Calculations on Sc on Ga's site in ZnInGaO4 (R3m) (ordered model, neutral, averaged over directions) with PBEsol (partly with r2SCAN force constants) + T-matrix and Boltzmann transport (remark: the same calculation in r2SCAN missed its lab check; the real, disordered material conducts heat much less well) yield a critical defect concentration for a 10% drop in κ<sub>L</sub> at room temperature of 5.8e+20 cm^-3.

Calculations on O<sub>P</sub> in zinc-blende BP (F-43m) (uncharged, spin magnetic moment 1 μ<sub>B</sub>) with HSE06 (partly with r2SCAN force constants) + T-matrix and Boltzmann transport (remark: the same calculation in r2SCAN missed its lab check; leaves out scattering by the defect's spin or reorientation; from a small supercell, whose images affect the defect strongly) yield a critical defect concentration for a 10% drop in κ<sub>L</sub> at room temperature of 6.9e+18 cm^-3 and a critical defect concentration for a 50% drop in κ<sub>L</sub> at room temperature of 9.3e+19 cm^-3.

With PBEsol (partly with r2SCAN force constants) + T-matrix and Boltzmann transport, we obtain for Na<sub>In</sub> in ZB InP (defect charge -2, carrier-phonon scattering not included) (remark: the same calculation in r2SCAN missed its lab check on dopants that give free carriers; the defect's scattering is probably a little low) a critical defect concentration for a 10% drop in κ<sub>L</sub> at room temperature of 9.3e+17 cm^-3 and a critical defect concentration for a 50% drop in κ<sub>L</sub> at room temperature of 2e+19 cm^-3.

With HSE06 (partly with r2SCAN force constants) + T-matrix and Boltzmann transport, we obtain for K<sub>Al</sub> in wurtzite AlN (P6<sub>3</sub>mc) (-2 charge state, excluding phonon scattering by free carriers, isotropic average) (remark: the same calculation in r2SCAN missed its lab check on dopants that give free carriers; the defect's scattering is probably a little low) a critical defect concentration for a 10% drop in κ<sub>L</sub> at room temperature of 2.5e+18 cm^-3 and a critical defect concentration for a 50% drop in κ<sub>L</sub> at room temperature of 4.5e+19 cm^-3.